Calculated properties

Task: estimate the rev-vdW-DF2//r2SCAN+rVV10 result for the etch step (*GeH)(*Si)2Si(OH) + H2O(g) + H2O(g) → (*GeH)(*Si)Si(OH)2 + *SiH + H2O(g) (H2O breaking the Si-Si back bond, with a second H2O as the proton's relay) on (100) surface of Si0.5Ge0.5 whose dimers each carry OH on silicon and H on germanium, on alternate sides of the row (at the Si that starts bonded to O at 1.66, Si at 2.35, Si at 2.36 and Ge at 2.47 Å, whose 2.36 Å bond breaks, 1.22 nm² cell) (remark: not checked against measurements; one random arrangement of the alloy).
Answer: ΔE_ads of the co-adsorbed reactant pair (negative if favorable) -1.28 eV, E(separated products) − E(separated reactants) -0.53 eV, final-state energy relative to the separated reactants (products still adsorbed) -1.15 eV and E_des of the gaseous product 0.61 eV

Task: estimate the HSE06-D3(BJ)//r2SCAN+rVV10 with a ωB97M-V cluster correction result for the etch step (*CH2)Si(CH3)3 + HF(g) + NH3(g) → *CH3 + NH3(g) + SiF(CH3)3(g) (HF breaking the last Si-C back bond, with NH3 as the proton's relay) on hydroxylated (101) face of α-cristobalite (SiO2) bearing 4.9 Q³ silanols per nm² (1.63 nm² cell) (remark: not checked against measurements).
Answer: ΔE_ads of the co-adsorbed reactant pair (negative if favorable) -1.46 eV, E(separated products) − E(separated reactants) -1.20 eV, final-state energy relative to the separated reactants (products still adsorbed) -2.17 eV and E(both gaseous products desorbed) − E(both adsorbed) 0.98 eV

Task: estimate the rev-vdW-DF2//r2SCAN+rVV10 result for the etch step (*N)2HfF2 + HF(g) + H2O(g) → (*N)HfF3 + *NH + H2O(g) (HF breaking the Hf-N back bond, with H2O as the proton's relay; once the site has reacted with 1 HF; Hf in place of the reacting Si atom; the site also has a dative bond to *NH; the site also has a dative bond to *NH2) on β-Si3N4(0001) with surface group densities of 6.0 nm⁻² for NH2 and 6.0 nm⁻² for NH (1.50 nm² cell) (remark: not checked against measurements; a proton is already shared or passed in the adsorbed state).
Answer: ΔE_ads of the co-adsorbed reactant pair (negative if favorable) -1.49 eV

Q: What does RPBE//r2SCAN+rVV10 give for the etch step *Ga + *NH + HF(g) + NH3(g) → *Ga-F + *NH-H + NH3(g) (HF splitting its H-F bond over Ga and NH, with NH3 as the proton's relay) on GaN(10-10) surface with one NH2 on every surface Ga atom and one H on every surface N atom (0.99 nm² cell) (remark: not checked against measurements)?
A: The ΔE_ads of the co-adsorbed reactant pair (negative if favorable) is -0.34 eV.

Task: estimate the HSE06-D3(BJ)//r2SCAN+rVV10 result for the etch step (*Ge)2(*GeH)Ge(OH) + H2O(g) + H2O(g) → (*Ge)2Ge(OH)2 + *GeH2 + H2O(g) (H2O breaking the Ge-Ge dimer bond, with a second H2O as the proton's relay) on germanium (100)-(2×1) surface whose dimers each carry one OH and one H, with OH always on the same side of the row (at the Ge that starts bonded to O at 1.80, Ge at 2.44, Ge at 2.45 and Ge at 2.51 Å, whose 2.51 Å bond breaks, 1.28 nm² cell) (remark: not checked against measurements).
Answer: ΔE_ads of the co-adsorbed reactant pair (negative if favorable) -1.33 eV, E(separated products) − E(separated reactants) -0.06 eV, final-state energy relative to the separated reactants (products still adsorbed) -0.57 eV and E_des of the gaseous product 0.52 eV

Task: estimate the HSE06-D3(BJ)//r2SCAN+rVV10 result for the etch step (*N)(*O)2Si(NH2) + HF(g) + HF(g) → (*O)2SiF(NH2) + *NH + HF(g) (HF breaking the Si-N back bond, with a second HF as the proton's relay) on amorphous Si2N2O surface with 1.7 NH2/nm², 3.4 OH/nm² and 3.4 NH/nm² (at the Si that starts bonded to O at 1.63, O at 1.64, N at 1.71 and N at 1.72 Å, whose 1.72 Å bond breaks, 1.18 nm² cell) (remark: not checked against measurements; one patch of a glass that a learned potential made; one site of one small amorphous model; the surface is metastable, as it has a lower form).
Answer: ΔE_ads of the co-adsorbed reactant pair (negative if favorable) -1.64 eV and reaction energy from separated reactants to separated products at the most favorable site found -0.52 eV

Task: estimate the rev-vdW-DF2//r2SCAN+rVV10 result for the etch step *Ta + *OH + HCl(g) + H2O(g) → *Ta-Cl + H2O(g) + H2O(g) (HCl turning OH into H2O, with H2O as the proton's relay) on amorphous Ta2O5 with 4.7 OH per nm² (at a site with one Ta that starts bonded to O at 1.90, O at 1.90, O at 1.90, O at 2.04, O at 2.09 and O at 2.10 Å, 1.27 nm² cell) (remark: not checked against measurements; one patch of a glass that a learned potential made; the surface is metastable, as it has a lower form).
Answer: ΔE_ads of the co-adsorbed reactant pair (negative if favorable) -1.13 eV, E(separated products) − E(separated reactants) 0.70 eV, reaction energy from separated reactants to separated products at the most favorable site found -0.41 eV and final-state energy relative to the separated reactants (products still adsorbed) -1.06 eV

Task: estimate the HSE06-D3(BJ)//r2SCAN+rVV10 with a CCSD(T) cluster correction result for the etch step (*Si)3Si(OH) + H2O(g) + NH3(g) → (*Si)2Si(OH)2 + *SiH + NH3(g) (H2O breaking the Si-Si back bond, with NH3 as the proton's relay) on Si(111), with one H on each top Si atom (1.15 nm² cell) (remark: not checked against measurements).
Answer: ΔE_ads of the co-adsorbed reactant pair (negative if favorable) -0.87 eV, E(separated products) − E(separated reactants) -0.13 eV, final-state energy relative to the separated reactants (products still adsorbed) -0.28 eV and E_des of the gaseous product 0.16 eV

Q: What does rev-vdW-DF2//r2SCAN+rVV10 give for the etch step *InF3 + *O + HF(g) + HF(g) → *InF3-F + *O-H + HF(g) (HF splitting its H-F bond over InF3 and O, with a second HF as the proton's relay) on bixbyite-structure In2O3(111) after fluorination, 10.1 F·nm⁻² (at a site with one In that starts bonded to O at 2.09, O at 2.17, O at 2.29, F at 2.11, F at 2.16 and F at 2.24 Å, 1.78 nm² cell) (remark: not checked against measurements; the surface has many forms, and lower ones may exist)?
A: The ΔE_ads of the co-adsorbed reactant pair (negative if favorable) is -1.30 eV.